Calculated properties

Within ωB97M-V/SMD//B3LYP-D4, Ge(GeH3)3-GeH3 as a germanium cluster model, Ge-Ge bond oxidized by H2O2(aq) with NH3(aq) (microsolvated by 3 additional waters, 1 M etchant with its components preassociated, oxidation in a single step) (remark: this method missed its lab check; probably too high, as this functional overestimates saddles with a long O-O bond; ωB97M-V's barriers for Ge and SiGe are far above those from measured etch rates) is found to have an effective activation Gibbs energy at 25 °C (maximum rise above the lowest preceding minimum, reactants included) of 140.1 kJ mol⁻¹ and a base-10 logarithm of the per-bond Eyring rate in s⁻¹ at 25 °C and a pre-associated etchant concentration of 1 mol L⁻¹ of -11.8.

the aqueous cleavage of the Si-Br bond of SiH3-Br by HF2⁻ (3 further explicit waters, etchant at 1 mol/L, associative path) was studied in r2SCAN-D4/SMD//B3LYP-D4 (remark: this method missed its lab check; rough, as its top isn't a saddle), where its effective activation Gibbs energy at 25 °C (maximum rise above the lowest preceding minimum, reactants included) equals 24.0 kJ mol⁻¹ and its common logarithm of the transition-state theory (TST) rate per bond per second in 1 molar etchant at 25 °C equals 8.6.